Calculated properties

r²SCAN + harmonic transition-state theory gives an undercoordinated In with one dangling bond, two bonds to P and one to O near the interface of Al<sub>2</sub>O<sub>3</sub>-capped, In-terminated InP(001) (0.5 Å into the InP from interface 1, the upper cation-terminated (001) face of InP against Al2O3, total charge +1, reaction: In-H → bare In + H in a nearby bond) (remark: one path at one site in one model; the bonds that change differ from those named; only H's modes are counted; no tunnelling; not checked against measurements) a KIE (k<sub>H</sub>/k<sub>D</sub>) of the reverse reaction at 125 °C of 2.2 and a KIE (k<sub>H</sub>/k<sub>D</sub>) of the reverse reaction at 400 °C of 1.7.
r²SCAN + harmonic transition-state theory gives a Ge dangling bond (backed by two Si and one Ge) near the interface of SiO2 on relaxed Si0.5Ge0.5(001) (1.4 Å into the Si0.5Ge0.5 from interface 1, total charge +1, reaction: Ge-H → bare Ge + H in a nearby bond) (remark: one path at one site in one model; only H's modes are counted; no tunnelling; the same calculation in HSE06 missed its lab check) a KIE (k<sub>H</sub>/k<sub>D</sub>) of the reverse reaction at 125 °C of 1.7 and a KIE (k<sub>H</sub>/k<sub>D</sub>) of the reverse reaction at 400 °C of 1.5.
r²SCAN + harmonic transition-state theory gives an O vacancy in the interfacial region of orthorhombic HfO<sub>2</sub>(100) on amorphous SiO<sub>2</sub> (5.0 Å into the amorphous SiO2 from interface 1, total charge 0, reaction: Si-Si + H2O → Si-OH + H-Si) (remark: one path at one site in one model; may include a change elsewhere in the stack; the products have a lower arrangement; only H's modes are counted, with one too many at the saddle; no tunnelling; not checked against measurements) a KIE (k<sub>H</sub>/k<sub>D</sub>) of the reverse reaction at 125 °C of 0.9 and a KIE (k<sub>H</sub>/k<sub>D</sub>) of the reverse reaction at 400 °C of 0.9.